First-principles data

gaseous C6F6, name: hexafluorobenzene | G0W0@ωB97X-D3(BJ)//ωB97X-D3(BJ) (remark: not checked against measurements) | binding energy of occupied level 16, counted from the highest, with levels of like energy grouped: 39.2 eV